First-principles data

[DFT (PBEsol)] alpha-quartz GeO₂ [P3₁21, no. 152], Hf in an interstitial position, in the lowest-lying minimum on its diffusion path (remark: a rival form or path lies close; not checked against measurements): lowest eigenvalue of the elastic dipole tensor in charge state +4, with the Fermi level at the VBM (positive for lattice expansion) = -5.5 eV, intermediate principal value of the elastic dipole tensor (positive = expansive) for charge state +4, Fermi level at the VBM = -0.8 eV, largest eigenvalue of the defect force-dipole tensor at charge +4, with the Fermi level at the valence band edge (positive when the defect expands the lattice) = 4.5 eV